DFT results

The (100) surface of Ti5Ge (space group Cmmm) (7.8 Å film) was studied in DFT-LDA, where its average DOS within approximately ±0.2 eV of the Fermi level equals 1.368 states/eV per atom. the (0 0 1) CoYGe2 surface (space group Cmcm) (thickness t = 8.2 Å) was studied in SOGGA, where its average DOS within approximately ±0.2 eV of the Fermi level equals 0.704 states/eV per atom. Within HSE06 hybrid DFT, Ti4C (space group R-3m) is found to have an average DOS within approximately ±0.2 eV of the Fermi level of 0.703 states/eV per atom. the (0 0 1) Sn3AuSb surface (space group P21/c) (thickness t = 5.9 Å) was studied in r²SCAN+rVV10 (remark: doubtful), where its average DOS within approximately ±0.2 eV of the Fermi level equals 0.493 states/eV per atom. the (0 0 1) Ir4LaGe6 surface (space group I-42m) (thickness t = 8.9 Å) was studied in r²SCAN+SOC, where its average DOS within approximately ±0.2 eV of the Fermi level equals 0.408 states/eV per atom. A 2D slab of Ta2Te3 (space group P21/m) (1L nanosheet) was studied in rVV10 (remark: doubtful), where its average DOS within approximately ±0.2 eV of the Fermi level equals 0.286 states/eV per atom. the (11-20) Zn2AgBa surface (space group R-3m) (thickness t = 6.7 Å) was studied in r2SCAN meta-GGA, where its average DOS within approximately ±0.2 eV of the Fermi level equals 0.665 states/eV per atom. the (1 0 0) Al5W2 surface (space group P4/mbm) (thickness t = 4.6 Å) was studied in r2SCAN meta-GGA, where its average DOS within approximately ±0.2 eV of the Fermi level equals 0.621 states/eV per atom. Within GGA-PBEsol, Fe3Ge2 (space group R-3m) is found to have an average DOS within approximately ±0.2 eV of the Fermi level of 0.653 states/eV per atom, an electron spin polarization in an energy window around EF of -55.79 %, a polycrystalline shear modulus in the Voigt-Reuss-Hill approximation of 83.43 GPa, a Young's modulus (Voigt–Reuss–Hill average) of 214.9 GPa, a C11 of 327.8 GPa and a C12 of 149.2 GPa. Within DFT-LDA, the (1 0 0) Al6Ga2Co surface (space group Immm) (thickness t = 8.2 Å) (remark: doubtful) is found to have an average DOS within approximately ±0.2 eV of the Fermi level of 0.397 states/eV per atom. the (0 1 0) V3Ti2Si4 surface (space group P21/c) (thickness t = 12.8 Å) was studied in r2SCAN meta-GGA, where its average DOS within approximately ±0.2 eV of the Fermi level equals 0.579 states/eV per atom. the (1 1 0) SnPd8 surface (space group I4/mmm) (thickness t = 11.7 Å) was studied in TM, where its average DOS within approximately ±0.2 eV of the Fermi level equals 1.098 states/eV per atom. Within HSE06 hybrid DFT, the (1 1 0) AlNiPdTi surface (space group F-43m) (thickness t = 8.5 Å) is found to have an average DOS within approximately ±0.2 eV of the Fermi level of 0.441 states/eV per atom. the (0 0 1) Ni8W surface (space group I4/mmm) (thickness t = 7.1 Å) was studied in r2SCAN meta-GGA, where its average DOS within approximately ±0.2 eV of the Fermi level equals 1.425 states/eV per atom. Within r2SCAN meta-GGA, NbTiSc2Ge2 (space group P-4m2) is found to have an average DOS within approximately ±0.2 eV of the Fermi level of 0.725 states/eV per atom. Within HSEsol, the (0 1 0) AlNbHf2 surface (space group Cmcm) (thickness t = 14.8 Å) is found to have an average DOS within approximately ±0.2 eV of the Fermi level of 0.856 states/eV per atom. the (10-10) YPo surface (space group Fm-3m) (thickness t = 7.6 Å) was studied in r²SCAN+D3(BJ)-ATM+SOC, where its average DOS within approximately ±0.2 eV of the Fermi level equals 0.639 states/eV per atom. Within GGA-PBEsol, AlCu4Sc5 (space group P4/mmm) is found to have an average DOS within approximately ±0.2 eV of the Fermi level of 0.678 states/eV per atom, a polycrystalline shear modulus in the Voigt-Reuss-Hill approximation of 46.51 GPa, a Young's modulus (Voigt–Reuss–Hill average) of 119.8 GPa, a C11 of 139.8 GPa, a C12 of 69.32 GPa and a C13 of 74.02 GPa. Ca2W2N5 (space group C2/m) was studied in GGA-PBEsol, where its average DOS within approximately ±0.2 eV of the Fermi level equals 0.187 states/eV per atom. the (1 0 0) Mo2WNb3 surface (space group Cmmm) (thickness t = 6.8 Å) was studied in r2SCAN meta-GGA, where its average DOS within approximately ±0.2 eV of the Fermi level equals 1.090 states/eV per atom. Mg3Y3PtSi2 (space group P-62m) was studied in GGA-PBEsol, where its average DOS within approximately ±0.2 eV of the Fermi level equals 0.416 states/eV per atom, its polycrystalline shear modulus in the Voigt-Reuss-Hill approximation equals 54.79 GPa, its Young's modulus (Voigt–Reuss–Hill average) equals 134.5 GPa, its C11 equals 142.4 GPa, its C12 equals 39.20 GPa and its C13 equals 61.75 GPa. the (11-20) GaPdSrBa surface (space group R3m) (thickness t = 6.7 Å) was studied in GGA-PBEsol, where its average DOS within approximately ±0.2 eV of the Fermi level equals 0.973 states/eV per atom. Within WC, the (110) surface of MoIr2Al (space group P4/mmm) (8.0 Å film) is found to have an average DOS within approximately ±0.2 eV of the Fermi level of 0.768 states/eV per atom. the (1 0 0) Sn2Ru surface (space group I4/mcm) (thickness t = 6.4 Å) was studied in r²SCAN+SOC, where its average DOS within approximately ±0.2 eV of the Fermi level equals 0.317 states/eV per atom.